DFT results

Q: What does PET-OMat-S (machine-learned potential) give for Ni2AuLa2 (Immm) (remark: without LO-TO splitting)?
A: The highest optical phonon frequency at Γ is 176 cm⁻¹.

Task: estimate the CHGNet 0.3.0 (machine-learned potential) result for ordered Cs0.5K0.5CdAs0.25P0.75 (Cm) (P = 2 GPa) (remark: without LO-TO splitting).
Answer: highest optical phonon frequency at Γ 215 cm⁻¹

Task: estimate the DFT (LDA) result for PbNiRhCd (F-43m) (remark: without LO-TO splitting).
Answer: highest optical phonon frequency at Γ 173 cm⁻¹

Task: estimate the DFT-r2SCAN result for Pb3Zn2BaS6 (C2/m) (remark: without LO-TO splitting).
Answer: highest optical phonon frequency at Γ 313 cm⁻¹

Q: What does DFT-PBEsol give for TiCd2Se2S2 (Fmm2) (remark: without LO-TO splitting)?
A: The highest optical phonon frequency at Γ is 417 cm⁻¹.

Q: What does DFT-r2SCAN give for In8Au2PdNi (I4/mmm) (remark: without LO-TO splitting)?
A: The highest optical phonon frequency at Γ is 180 cm⁻¹.

Task: estimate the DFT-r2SCAN result for BiInO3 (R-3) (P = 2 GPa) (remark: without LO-TO splitting).
Answer: highest optical phonon frequency at Γ 559 cm⁻¹

Q: What does DFT-r2SCAN give for Cr2NbC2 (R-3m) (+1.5% uniaxial deformation along [1-100]) (remark: without LO-TO splitting)?
A: The highest optical phonon frequency at Γ is 609 cm⁻¹.